## tetragonal CsPbI$_{2}$Br (space group I4/mcm, No. 140)
r2SCAN+rVV10 results
electron effective mass m*: 0.28 m_0

## Ta6TeSe2 (space group C2/m)
r2SCAN+rVV10 results
Ta–Se nearest-neighbor distance: 2.66 angstrom
minimum Ta–Ta interatomic distance: 2.82 angstrom
Ta–Te nearest-neighbor distance: 2.85 angstrom

## Mg2GaAl (space group C2/m)
r²SCAN results
mean Bader charge on magnesium atoms: 1.50 e
mean Bader charge on gallium atoms: -1.73 e
mean Bader charge on aluminum atoms: -1.27 e

## cubic ordered In$_{0.75}$Al$_{1.25}$O$_{3}$ (space group Ia$\bar{3}$d, No. 230)
r²SCAN results
hull distance: 48 meV atom⁻¹
E$_{coh}$: 5.68 eV atom⁻¹
ρ: 5.38 g/cm^3